Calculated properties

r2SCAN gives B1 Ni12 Zn4 in Im3̄m an enthalpy of formation of -0.14 eV atom⁻¹.

r2SCAN+rVV10 gives Mg1 N11 Ni4 Th6 (1 1 2) in Immm a surface energy σ of 1.68 J/m^2.

r2SCAN+rVV10 gives Cs1 P3 Th2 in P3̄m1 an enthalpy of formation of -1.34 eV atom⁻¹.

HSE06 gives Ag1 F8 Y1 Zr1 in C2/c a V/N of 12.9 Å3/atom.

r2SCAN gives F7 Pb1 Sb1 in P1̄ a V/N of 15.4 Å3/atom.

r2SCAN predicts that Ga6 Re5 Si6 W1 in Pmm2 has a total magnetic moment per atom of 0.00 μB/atom.

r2SCAN predicts that Tl3PbAl7O13 in R3c has a V/N of 15.9 Å3/atom.

r2SCAN gives As2 In1 Te2 Y3 in P6₃/mmc a bulk modulus B_0 of 48 GPa.